Zr3Ru2OsB3 in P2/m, No. 10; r2SCAN; elastic shear modulus: 150 GPa; elastic modulus: 372 GPa
Cu18Au6TlTe in Cmcm; r2SCAN; mean atomic volume: 14 Å³ per atom
MgZrN2 in I41/amd, No. 141, neutral missing nitrogen atom, N-rich; r2SCAN; formation energy: 3.3 eV
α-Bi2O2(SeO3), lead replacing bismuth; the study of a defect (r2SCAN+rVV10, against HSE06's band edges); mid-gap defect formation energy in the most favourable chemical-potential limit: 0.13 eV
CaHfN2 in R-3m, No. 166; r2SCAN; volumetric mass density: 7.88 g/cm^3; energy relative to competing phases: -183 meV per atom; E_coh per atom: 6.32 eV per atom
NpNbC2 in R-3m; r2SCAN; maximum on-site magnetic moment: 2.46 μB; μ_0M_s: 0.00 T; magnitude of the spin polarisation P at the Fermi energy: 0.00 %; energy gain of the FM state over the most stable alternative spin configuration: -16 meV per magnetic atom
Rh2MnPb(110) surface in Fm-3m, No. 225, slab: large; RPBE; O adsorption energy (RPBE): 0.45 eV; adsorption energy of CO calculated with the RPBE functional: -1.74 eV; RPBE ΔΔE_ads (O − CO): 2.20 eV
Cs2AgBr3 in Pnma, No. 62; r2SCAN+rVV10; elastic shear modulus: 7 GPa; elastic modulus: 18 GPa
Cu14Ni2Te15 in Pm, No. 6; PBEsol; volumetric mass density: 7.22 g/cm^3; energy relative to competing phases: 102 meV per atom; density of states at the Fermi level: 0.57 per eV per atom
LiNb2S4 in Pnnm, No. 58; r2SCAN+rVV10; calculated energy gap: 0.0 eV
Co3Si in P63/mmc, No. 194; r2SCAN; maximum on-site magnetic moment: 1.43 μB; μ_0M_s: 1.09 T; magnitude of the spin polarisation P at the Fermi energy: 28 %; energy gain of the FM state over the most stable alternative spin configuration: 15 meV per magnetic atom
ZrWMn(001) surface in Imma, No. 74; r2SCAN; surface energy γ: 2.6 J/m2